## Nb4Ru5In intermetallic in P4/mmm
r2SCAN meta-GGA results
mean imaginary dielectric constant ε₂ due to interband transitions at wavelengths of 800 to 2500 nm: 39

## iron nickel germanide (Fe4NiGe2) in R-3m
r2SCAN meta-GGA results
Fermi-level DOS projected onto Fe 3d orbitals (per eV per Fe atom): 0.34
Fermi-level DOS projected onto Ni 3d orbitals (per eV per Ni atom): 0.27
Fermi-level DOS projected onto Ge 4s orbitals (per eV per Ge atom): 0.043
Fermi-level DOS projected onto Ge 4p orbitals (per eV per Ge atom): 0.22

## calcium gadolinium tantalum oxide (Ca2GdTaO6) in Pc
r2SCAN meta-GGA results
magnetic moment per atom: 0.70 μB/atom

## Cs3Tb3NpS8 in R-3m
r2SCAN+rVV10 results
net non-4f magnetic moment: 0.00 μB per formula unit

## thallium yttrium neptunium selenide (Tl3Y3NpSe8) in R-3m
r2SCAN+rVV10 shifted to the HSE06 gap results
calculated absorption onset energy minus bandgap: 0.87 eV
photon energy hν at the 10 per micron onset of direct absorption: 3.13 eV
direct optical absorption coefficient α at λ = 589 nm: 0.65 per μm
ideal solar cell efficiency for a 0.5 μm thick absorber with direct absorption only: 13.1 %

## RbAg2BrCl2 in P21/m
r2SCAN+rVV10 results
cell volume per atom: 27.5 Å3/atom

## strontium iridium silicide (SrIr2Si2) in I4/mmm
r2SCAN meta-GGA results
calculated electronic band gap: 0.00 eV

## Ca2WN3 in P-1
r2SCAN meta-GGA results
splitting of the top two valence bands: 1.63 eV

## La3Rh7Pt2 intermetallic in R-3m
r2SCAN meta-GGA results
width of the hyperbolic region: 0.00 eV
mean imaginary dielectric constant ε₂ due to interband transitions at wavelengths of 800 to 2500 nm: 57

## YScRu4 intermetallic in F-43m
r2SCAN meta-GGA results
reflectance (λ = 450 nm): 75 %
reflectance (λ = 550 nm): 75 %
reflectance (λ = 633 nm): 77 %
reflectance (λ = 650 nm): 76 %

## Li3Au3In2 in R3m
r2SCAN meta-GGA results
width of the hyperbolic region: 0.00 eV
mean imaginary dielectric constant ε₂ due to interband transitions at wavelengths of 800 to 2500 nm: 44

## lithium silver plutonium sulfide (LiAgPuS3) in P21/m
HSE06 hybrid DFT results
calculated electronic band gap: 1.01 eV

## (H3O)Ag(HSO4)2 in P21/c
r2SCAN+rVV10 results
mh* along c: 8.0 m_e
effective mass of holes in the b direction: 26 m_e

## Zr3Te4 in C2/m
r2SCAN+rVV10 results
calculated electronic band gap: 0.00 eV

## palladium ruthenium fluoride (PdRuF6) in R-3
r2SCAN meta-GGA results
magnetic moment per atom: 0.00 μB/atom

## barium ruthenium oxide (Ba3RuO6) in C2/m
r2SCAN meta-GGA results
mean Bader basin volume V_Bader of Ba: 23.8 Å3
mean Bader basin volume V_Bader of Ru: 9.3 Å3
mean Bader basin volume V_Bader of O: 14.4 Å3

## V5W2Mo intermetallic in I4/mmm
r2SCAN meta-GGA results
formation energy from the elements: -0.07 eV per atom

## Tl3Cd2VF9 in P-3m1
r2SCAN+U results
V atomic magnetic moment μ(V): 2.27 Bohr magnetons

## SrSn in Cmcm, 119Sn Mössbauer spectrum
r2SCAN meta-GGA results
Sn isomer shift δ (vs. CaSnO3 or SnO2): 2.01 mm/s
quadrupole splitting ΔEQ of Sn: 1.58 mm/s
electric field gradient (EFG) Vzz at tin nuclei: -18.0 ×10²¹ V/m²
quadrupole asymmetry parameter for tin: 0.61

## Sc3TaIr4 intermetallic in I4/mmm
r2SCAN meta-GGA results
volume-normalized absorption cross section of a small nanosphere in water (400–700 nm): 16 μm²/μm³
volume-normalized absorption cross section of a small nanosphere in water (700–1350 nm): 5.6 μm²/μm³

## C7H14N2O4 in P-1
r2SCAN+rVV10 results
B/G: 2.81
P-wave velocity VP: 4.18 km s⁻¹
shear wave velocity: 2.06 km s⁻¹
average sound velocity: 2.31 km s⁻¹
characteristic Debye temperature Θ: 340 K
κL,min: 1.1 W m⁻¹ K⁻¹

## Ca3Mg2Ag intermetallic in Cmmm
r2SCAN meta-GGA results
minimum Ca–Ag interatomic distance: 3.16 angstrom
minimum Ca–Mg interatomic distance: 3.31 angstrom

## barium lanthanum silver antimonide (BaLaAg2Sb2) in P-3m1
r2SCAN+rVV10 results
remark: metallic, and in good metals electrons carry most of the heat
Wiedemann–Franz estimate of the electron thermal conductivity in r2SCAN at room temperature: 6.0 W m⁻¹ K⁻¹
B/G: 1.89
P-wave velocity VP: 3.70 km s⁻¹
shear wave velocity: 2.06 km s⁻¹
average sound velocity: 2.30 km s⁻¹
characteristic Debye temperature Θ: 223 K
κL,min: 0.46 W m⁻¹ K⁻¹

## Na3PtGa3O8 in R-3m
r2SCAN meta-GGA results
formation energy from the elements: -1.80 eV per atom

## La4ScZn5 intermetallic in P4/mmm
r2SCAN meta-GGA results
reflectance (λ = 450 nm): 64 %
reflectance (λ = 550 nm): 60 %
reflectance (λ = 633 nm): 59 %
reflectance (λ = 650 nm): 59 %

## FeCo2RhN in P4/mmm
r2SCAN meta-GGA results
minimum Co–N interatomic distance: 1.87 angstrom
minimum Fe–N interatomic distance: 1.94 angstrom
minimum Fe–Rh interatomic distance: 2.65 angstrom

## sodium nickel hydride (Na3NiH5) in Cmcm
r2SCAN meta-GGA results
B/G: 1.47
P-wave velocity VP: 5.27 km s⁻¹
shear wave velocity: 3.15 km s⁻¹
average sound velocity: 3.48 km s⁻¹
characteristic Debye temperature Θ: 471 K
κL,min: 1.3 W m⁻¹ K⁻¹

## Eu2AgTe4 in P-4m2
r2SCAN+rVV10 results
minimum Ag–Te interatomic distance: 2.79 angstrom
NN Te–Te separation: 3.15 angstrom
minimum Eu–Te interatomic distance: 3.30 angstrom

## Au2Ti6ON in Fm-3m
r2SCAN meta-GGA results
unscreened Drude plasma energy: 2.90 eV
lowest plasmon excitation energy: 13.73 eV
solar absorptance at zero transmittance: 45 %
T_lum (film thickness 10 nm): 20 %
mean imaginary dielectric constant ε₂ due to interband transitions at wavelengths of 800 to 2500 nm: 33

## HgCs2B9Se9 in P-1
r2SCAN meta-GGA results
formation energy from the elements: -0.54 eV per atom

## Cs2TeO2F4 in C2/m
r2SCAN meta-GGA results
cell volume per atom: 19.4 Å3/atom

## Ac2MgMnS6 in P21/c
r2SCAN meta-GGA results
calculated electronic band gap: 0.46 eV